DFT results

Compound, Symmetry, Functional, Result
monoclinic TiMnTlCl6, No. 9, r²SCAN+U+rVV10, Ti–Cl nearest-neighbor distance 2.43 Å; Mn–Cl nearest-neighbor distance 2.52 Å; Tl–Cl nearest-neighbor distance 3.13 Å
monoclinic Nb2Zr6O17, No. 5, r²SCAN, Nb–O nearest-neighbor distance 1.88 Å; Zr–O nearest-neighbor distance 2.01 Å
trigonal IrGaSrO6, No. 149, r²SCAN, Ir–O nearest-neighbor distance 1.90 Å; Ga–O nearest-neighbor distance 1.97 Å; Sr–O nearest-neighbor distance 2.53 Å
triclinic Mn3P4O14, No. 2, r²SCAN+U, P–O nearest-neighbor distance 1.49 Å; Mn–O nearest-neighbor distance 1.86 Å
hexagonal Pd3Fe, No. 194, r²SCAN, Fe–Pd nearest-neighbor distance 2.70 Å
tetragonal Pd5TaP, No. 123, r²SCAN, Pd–P nearest-neighbor distance 2.46 Å; minimum Pd–Pd interatomic distance 2.78 Å; Ta–Pd nearest-neighbor distance 2.78 Å
C40H20F10O6, P-1, r²SCAN+rVV10, C–H nearest-neighbor distance 1.08 Å; minimum C–C interatomic distance 1.21 Å; C–O nearest-neighbor distance 1.21 Å; C–F nearest-neighbor distance 1.33 Å
orthorhombic IrNiY, No. 74, r²SCAN, minimum Ni–Ni interatomic distance 2.52 Å; Ni–Ir nearest-neighbor distance 2.59 Å; Y–Ir nearest-neighbor distance 2.99 Å
hexagonal AlTaZrC, No. 186, r²SCAN, Ta–C nearest-neighbor distance 2.18 Å; Zr–C nearest-neighbor distance 2.29 Å; Ta–Al nearest-neighbor distance 2.88 Å
monoclinic Al2Sr3Ge4, No. 12, r²SCAN, Al–Ge nearest-neighbor distance 2.47 Å; Sr–Ge nearest-neighbor distance 3.26 Å
hexagonal Rh6LaGe3As, No. 187, r²SCAN, Rh–As nearest-neighbor distance 2.47 Å; Rh–Ge nearest-neighbor distance 2.49 Å; La–Ge nearest-neighbor distance 3.15 Å
monoclinic C7H8N2O, No. 4, r²SCAN+rVV10, H–N nearest-neighbor distance 1.01 Å; C–H nearest-neighbor distance 1.08 Å; C–O nearest-neighbor distance 1.25 Å; minimum C–C interatomic distance 1.39 Å
orthorhombic Zn3PtLa, No. 63, r²SCAN, Pt–Zn nearest-neighbor distance 2.50 Å; minimum Zn–Zn interatomic distance 2.55 Å; La–Pt nearest-neighbor distance 3.02 Å
Zr2Ir3Ga9, Cmcm, r²SCAN, Ir–Ga nearest-neighbor distance 2.49 Å; Zr–Ga nearest-neighbor distance 2.93 Å
orthorhombic ordered Ba0.375Sr0.625MoO3, No. 16, r²SCAN+U, Mo–O nearest-neighbor distance 1.98 Å; Sr–O nearest-neighbor distance 2.67 Å; Ba–O nearest-neighbor distance 2.77 Å
triclinic MgCoSn2V3P6O24, No. 1, r²SCAN+U, P–O nearest-neighbor distance 1.50 Å; V–O nearest-neighbor distance 1.84 Å; Co–O nearest-neighbor distance 2.00 Å; Mg–O nearest-neighbor distance 2.02 Å; Sn–O nearest-neighbor distance 2.13 Å
monoclinic La2B5, No. 15, r²SCAN, minimum B–B interatomic distance 1.58 Å; La–B nearest-neighbor distance 2.76 Å
triclinic RaSi7P10, No. 1, r²SCAN, Si–P nearest-neighbor distance 2.19 Å; Ra–P nearest-neighbor distance 3.46 Å
orthorhombic Al3Ir, No. 63, r²SCAN, Ir–Al nearest-neighbor distance 2.57 Å
trigonal RuScLaO6, No. 149, r²SCAN, Ru–O nearest-neighbor distance 1.92 Å; Sc–O nearest-neighbor distance 2.09 Å; La–O nearest-neighbor distance 2.44 Å
triclinic C14H12N2O4, No. 2, r²SCAN+rVV10, H–O nearest-neighbor distance 1.02 Å; C–H nearest-neighbor distance 1.08 Å; C–O nearest-neighbor distance 1.23 Å; C–N nearest-neighbor distance 1.34 Å; minimum C–C interatomic distance 1.39 Å
orthorhombic RhNi2Sc6, No. 71, r²SCAN, minimum Ni–Ni interatomic distance 2.20 Å; Sc–Ni nearest-neighbor distance 2.53 Å; Sc–Rh nearest-neighbor distance 2.69 Å
orthorhombic Pu2PaMnO8, No. 35, r²SCAN+U, Pu–O nearest-neighbor distance 2.11 Å; Pa–O nearest-neighbor distance 2.15 Å; Mn–O nearest-neighbor distance 2.20 Å
Ba2PuO5(OH), P1, r²SCAN, O–H nearest-neighbor distance 0.97 Å; Pu–O nearest-neighbor distance 1.90 Å; Ba–O nearest-neighbor distance 2.61 Å
monoclinic C12H12CoN4O4, No. 15, r²SCAN+rVV10, N–H nearest-neighbor distance 1.01 Å; C–H nearest-neighbor distance 1.08 Å; C–O nearest-neighbor distance 1.26 Å; C–N nearest-neighbor distance 1.35 Å; Co–O nearest-neighbor distance 2.11 Å
orthorhombic In5Pt2Sr, No. 71, r²SCAN, Pt–In nearest-neighbor distance 2.63 Å; Sr–Pt nearest-neighbor distance 3.50 Å
Ba2MnSe3, Cmcm, r²SCAN+rVV10, Mn–Se nearest-neighbor distance 2.50 Å; Ba–Se nearest-neighbor distance 3.23 Å
rhombohedral RuFrF6, No. 166, r²SCAN, Ru–F nearest-neighbor distance 1.87 Å; Fr–F nearest-neighbor distance 3.18 Å
tetragonal SnIr2LaSb, No. 129, r²SCAN, Ir–Sb nearest-neighbor distance 2.61 Å; Ir–Sn nearest-neighbor distance 2.62 Å; La–Sn nearest-neighbor distance 3.47 Å
triclinic Gd5As2O10F, No. 1, r²SCAN, As–O nearest-neighbor distance 1.77 Å; Gd–O nearest-neighbor distance 2.20 Å; Gd–F nearest-neighbor distance 2.36 Å
Cu15Nb2V3S20, P-42m, r²SCAN, V–S nearest-neighbor distance 2.20 Å; Cu–S nearest-neighbor distance 2.29 Å; Nb–S nearest-neighbor distance 2.31 Å
Rb3TiF7, P4/mbm, r²SCAN, Ti–F nearest-neighbor distance 1.87 Å; Rb–F nearest-neighbor distance 2.77 Å